- Sn<sub>3</sub>S<sub>2</sub>Se (P-3m1): DFT (r2SCAN) density 5.436 g/cm³, mean distance to the nearest neighbour 2.928 Å, lattice constant a 4.160 Å, lattice constant c 10.18 Å, mean distance from the Sn site to its 6 nearest neighbours 2.941 Å
- Cs<sub>2</sub>Sn<sub>2</sub>Cl<sub>3</sub>I<sub>3</sub> (P-4m2): DFT-PBE density 3.776 g/cm³, mean distance to the nearest neighbour 3.178 Å, lattice constant a 6.028 Å, lattice constant c 11.98 Å, mean distance from the Sn site to its 6 nearest neighbours 3.014 Å
- PtPdGeSi (Pmc2<sub>1</sub>): DFT-PBEsol density 10.86 g/cm³, mean distance to the nearest neighbour 2.437 Å, lattice constant a 3.598 Å, lattice constant b 6.060 Å, lattice constant c 5.641 Å, mean distance from the Pd site to its 10 nearest neighbours 2.684 Å
- Ta3Si4As2 (C222): DFT-PBEsol density 9.947 g/cm³, mean distance to the nearest neighbour 2.568 Å, lattice constant a 4.815 Å, lattice constant b 8.342 Å, lattice constant c 6.692 Å, mean distance from the Ta site to its 10 nearest neighbours 2.723 Å
- calcium zinc oxide (CaZnO<sub>2</sub>) (I4<sub>1</sub>/amd): DFT-PBEsol density 4.889 g/cm³, mean distance to the nearest neighbour 2.072 Å, lattice constant a 4.659 Å, lattice constant c 8.604 Å, mean distance from the Ca site to its 6 nearest neighbours 2.327 Å
- Al2NP (P3m1): DFT-PBE density 2.694 g/cm³, mean distance to the nearest neighbour 2.036 Å, lattice constant a 3.486 Å, lattice constant c 5.796 Å, mean distance from the Al site to its first shell of neighbours 2.030 Å
- MnTe (manganese telluride) (P6<sub>3</sub>/mmc): DFT-PBEsol density 7.170 g/cm³, mean distance to the nearest neighbour 2.766 Å, lattice constant a 3.971 Å, mean distance from the Te site to its 6 nearest neighbours 2.766 Å [expt.: a = 4.13, c = 6.71 Å (NiAs type (B8)); MnTe (α, NiAs type, P63/mmc): density 6.062 g/cm³ (298 K, X-ray unit cell volume)]
- LiCaAlF<sub>6</sub> (lithium calcium aluminum fluoride) (P-31m): DFT-PBEsol density 2.910 g/cm³, mean distance to the nearest neighbour 1.935 Å, lattice constant a 5.072 Å, lattice constant c 9.629 Å [expt.: LiCaAlF6 (colquiriite, P-31c): density 2.94 g/cm³ (measured specific gravity)]
- calcium strontium hafnium oxide (CaSrHf<sub>2</sub>O<sub>6</sub>) (P4/mmm): DFT-PBEsol density 7.123 g/cm³, mean distance to the nearest neighbour 2.206 Å, lattice constant a 5.764 Å, lattice constant c 4.075 Å, mean distance from the Ca site to its 12 nearest neighbours 2.877 Å
- zirconium niobium nitride (Zr<sub>2</sub>NbN<sub>3</sub>) (Cmcm): DFT-PBE density 7.526 g/cm³, mean distance to the nearest neighbour 2.241 Å, lattice constant a 4.540 Å, lattice constant b 13.60 Å, lattice constant c 4.536 Å
- L12 Pt3Zn (Pm-3m), +3% uniaxial strain along [001]: DFT-PBEsol density 18.45 g/cm³, mean distance to the nearest neighbour 2.709 Å, shortest distance from Pt to its first shell of neighbours 2.709 Å, longest distance from Pt to its first shell of neighbours 2.766 Å, mean transverse strain -1.122 %
- AlGaS3 (R32): DFT-PBEsol density 3.655 g/cm³, mean distance to the nearest neighbour 2.379 Å, lattice constant a 6.077 Å, lattice constant c 16.44 Å, mean distance from the S site to its 4 nearest neighbours 2.432 Å